According to DFT (r2SCAN), Li6Mg3Zn (P21/m) has a states at the Fermi level of 0.39 per eV per atom.
According to DFT (r2SCAN), ScMnGe (Pnma) has a states at the Fermi level of 0.64 per eV per atom.